DFT results

short-circuited RuAl(110)/Hf0.5Zr0.5O2(001)/RuAl(110) capacitor with a ferroelectric Pca2_1 film, 8 cation planes thick, ordered alloy, CsCl-type RuAl strained to fit the film, abrupt single-domain model, polarization counted from cubic fluorite, with 1/2 O added for each outermost cation at its top interface, polarized toward the top interface, at the interface that the polarization points toward
functional: r2SCAN+rVV10
remark: not checked against measurements; the film reconstructed here
number of contacts from film Zr to electrode Al, normalized by interface area: 5.0 per nm²
shortest distance from a film zirconium atom to an electrode aluminum atom: 2.92 Å
mean contact distance between the film's zirconium and the electrode's aluminum atoms: 3.02 Å
number of contacts from film Hf to electrode Al, normalized by interface area: 5.0 per nm²
shortest distance from a film hafnium atom to an electrode aluminum atom: 3.10 Å
mean contact distance between the film's hafnium and the electrode's aluminum atoms: 3.26 Å